DFT results

According to DFT (PBEsol), K2CaMnV2O8 in P-3m1, #164 has a largest spin moment on one atom of 3.976 μB.
According to LDA+U, La3CdO4 in Pm-3m, #221 has a volume of 16 Å³/atom.
According to PET-OMAD-S (machine-learned potential), In4GaP2As3 in Cm has a bulk modulus of 59 GPa.
At the DFT (PBEsol) level, rhombohedral KNbO3 in R3m, #160 (-1% biaxial strain in the (10-10) plane) shows a theoretical band gap of 1.9 eV.
At the DFT (PBEsol) level, WMo7 in Fm-3m shows a formation energy of 0.4 eV/atom.
According to SevenNet-l3i5 (machine-learned potential), Y2NiPtGa4Al8 in I4/mmm, #139 has an elastic constant C44 of 25.63 GPa, a Poisson's ratio (Hill average) of 0.370, a longitudinal speed of sound in a polycrystal of 5.022 km/s, a transverse speed of sound in a polycrystal of 2.279 km/s and an elastic Debye temperature of 291.6 K.
According to MS1, C6H12N3OP in R3m (at 8 GPa) has a mean electron effective mass of 0.93 m_e.
At the PBEsol+D3(BJ) level, ordered Hg0.25Cd0.75Se0.25Te0.75 in Cm, #8 (remark: doubtful: the gap is so narrow that the bands may be crossed or inverted) shows a theoretical smallest direct gap of 0.043 eV.